Computed values

CsRbLi3Br5 in Cm; PET-OMat-S+D3(BJ) (machine-learned potential); lowest q = 0 optical phonon frequency ν_opt (minus sign if imaginary): 35.71 cm-1
1T-hafnium disulfide; rev-vdW-DF2; lowest q = 0 optical phonon frequency ν_opt (minus sign if imaginary): 148.1 cm-1; average κL at 300 K: 12.47 W/mK; phonon thermal conductivity perpendicular to the c-axis at 300 K: 17.22 W/mK; lattice contribution to the c-axis thermal conductivity at 300 K: 2.981 W/mK; average lattice thermal conductivity of the isotopically pure crystal at 300 K: 12.56 W/mK
Ta3As in Pm-3n, on the lattice of V3As; DFT-r2SCAN; lowest q = 0 optical phonon frequency ν_opt (minus sign if imaginary): 159.4 cm-1
MgBa2O3 in Immm; MACE-MPA-0+D3(BJ) (machine-learned potential); lowest q = 0 optical phonon frequency ν_opt (minus sign if imaginary): -219.9 cm-1
copper zinc silicon sulfide in Pc, +1.5% biaxial strain in the (001) plane, other dimensions held; DFT-PBEsol; lowest q = 0 optical phonon frequency ν_opt (minus sign if imaginary): 70.13 cm-1; one-third of the trace of the high-frequency dielectric tensor: 7.778; static refractive index n(0) averaged over directions: 2.789
Au4Ti in I4/m, -1.5% uniaxial strain along [100]; DFT-PBEsol; lowest q = 0 optical phonon frequency ν_opt (minus sign if imaginary): 73.93 cm-1
ordered CuIn0.5Ga0.5 in P4/mmm, on the lattice of Ir2InGa; DFT-r2SCAN; lowest q = 0 optical phonon frequency ν_opt (minus sign if imaginary): 74.18 cm-1
Ta8Ni3C in P422, on the lattice of Ta8Si3C; DFT-PBEsol; lowest q = 0 optical phonon frequency ν_opt (minus sign if imaginary): -196.2 cm-1
cubic perovskite lithium tantalate; r²SCAN+D3(BJ); lowest q = 0 optical phonon frequency ν_opt (minus sign if imaginary): -226.4 cm-1; one-third of the trace of the high-frequency dielectric tensor: 4.675; static refractive index n(0) averaged over directions: 2.162; signed birefringence (nε − nω): 0.000 [experiment: LiTaO3 (R3c): electronic permittivity = 4.75 (single crystal, at 500 nm, along c, square of index near 500 nm, not long-wavelength limit), size of the birefringence = 0.002 (stoichiometric, negative sign); LiTaO3 (trigonal, R3c): refractive index = 2.176 (at 633 nm)]
Sr3Ba3P3ICl2 in Cm; DFT-r2SCAN; lowest q = 0 optical phonon frequency ν_opt (minus sign if imaginary): 59.54 cm-1
AlIn6P4As3 in R3m; DFT-r2SCAN; lowest q = 0 optical phonon frequency ν_opt (minus sign if imaginary): 29.17 cm-1
TaZrCo4Si4 in Cmmm, -0.8% biaxial strain in the (001) plane; DFT-PBEsol; lowest q = 0 optical phonon frequency ν_opt (minus sign if imaginary): 102.2 cm-1
WBa2O4 in I4/mmm; DFT-r2SCAN; lowest q = 0 optical phonon frequency ν_opt (minus sign if imaginary): 92.37 cm-1
tritin tetroxide in P2_1/c; DFT (LDA); lowest q = 0 optical phonon frequency ν_opt (minus sign if imaginary): 79.85 cm-1
SnTi2 in P6_3/mmc; DFT-PBEsol; lowest q = 0 optical phonon frequency ν_opt (minus sign if imaginary): 66.27 cm-1
In2YRbF6 in R3; DFT-PBEsol; lowest q = 0 optical phonon frequency ν_opt (minus sign if imaginary): 40.05 cm-1
wurtzite magnesium telluride, at 4 GPa; DFT-r2SCAN; lowest q = 0 optical phonon frequency ν_opt (minus sign if imaginary): 32.38 cm-1; average κL at 300 K: 6.502 W/mK; phonon thermal conductivity perpendicular to the c-axis at 300 K: 6.040 W/mK; lattice contribution to the c-axis thermal conductivity at 300 K: 7.426 W/mK; average lattice thermal conductivity of the isotopically pure crystal at 300 K: 6.715 W/mK
NbMo2Si6 in C222, -2% biaxial strain in the (001) plane; DFT-PBEsol; lowest q = 0 optical phonon frequency ν_opt (minus sign if imaginary): 178.8 cm-1
AsCl2Br in P1; DFT (LDA); lowest q = 0 optical phonon frequency ν_opt (minus sign if imaginary): 55.79 cm-1
ordered LaAl0.5Ga0.5 in Amm2, on the lattice of La2AlSi; MACE-MPA-0 (machine-learned potential); lowest q = 0 optical phonon frequency ν_opt (minus sign if imaginary): 56.39 cm-1
lead dioxide in I4_1/amd, +3% biaxial strain in the (100) plane; DFT (LDA); lowest q = 0 optical phonon frequency ν_opt (minus sign if imaginary): -46.96 cm-1
Y4NiCu3 in P4/mmm; DFT-PBEsol; lowest q = 0 optical phonon frequency ν_opt (minus sign if imaginary): 52.06 cm-1; phonon contribution to the basal-plane electrical resistivity at 300 K: 20.99 uOhm cm; phonon contribution to the c-axis resistivity at 300 K: 23.27 uOhm cm; electron-phonon coupling constant λ: 0.430; electronic mean free path ℓ at 300 K: 5.212 nm
PF5 in P63/mmc; r²SCAN+D3(BJ); lowest q = 0 optical phonon frequency ν_opt (minus sign if imaginary): 41.98 cm-1
A15 Fe in Pm-3n, +2.4% biaxial strain in the (001) plane; MEAM (force field); lowest q = 0 optical phonon frequency ν_opt (minus sign if imaginary): 119.5 cm-1
ordered Si0.5Ge0.1Sn0.4 in I-4m2, at 8 GPa; PET-OMat-S (machine-learned potential); lowest q = 0 optical phonon frequency ν_opt (minus sign if imaginary): 45.07 cm-1
CdLi2GeSe4 in I-42m; DFT-r2SCAN; lowest q = 0 optical phonon frequency ν_opt (minus sign if imaginary): -119.0 cm-1; one-third of the trace of the high-frequency dielectric tensor: 6.618; static refractive index n(0) averaged over directions: 2.573
ZrAsSe in Immm; DFT-HSE06; lowest q = 0 optical phonon frequency ν_opt (minus sign if imaginary): 84.36 cm-1
InAl2NAs2 in Imm2, -0.75% biaxial strain in the (100) plane; DFT-HSE06; lowest q = 0 optical phonon frequency ν_opt (minus sign if imaginary): 104.7 cm-1
InCu2Ag3 in P-6m2; DFT-PBEsol; lowest q = 0 optical phonon frequency ν_opt (minus sign if imaginary): 46.41 cm-1
Ta2As in P-62m; PET-MAD-S 1.6 (machine-learned potential); lowest q = 0 optical phonon frequency ν_opt (minus sign if imaginary): -68.18 cm-1
RhMo3Ti4 in Pmmm; MACE-MPA-0 (machine-learned potential); lowest q = 0 optical phonon frequency ν_opt (minus sign if imaginary): 75.19 cm-1
LiCdSBr in P3m1; DFT-PBEsol; lowest q = 0 optical phonon frequency ν_opt (minus sign if imaginary): 43.30 cm-1; one-third of the trace of the high-frequency dielectric tensor: 4.387; average κL at 300 K: 5.084 W/mK; phonon thermal conductivity perpendicular to the c-axis at 300 K: 5.546 W/mK; lattice contribution to the c-axis thermal conductivity at 300 K: 4.162 W/mK; average lattice thermal conductivity of the isotopically pure crystal at 300 K: 5.168 W/mK